tetragonal Rb2TeI6 by r²SCAN+rVV10 -> average QTAIM atomic volume of Rb 31.2 Å^3, average QTAIM atomic volume of Te 23.0 Å^3, average QTAIM atomic volume of I 49.6 Å^3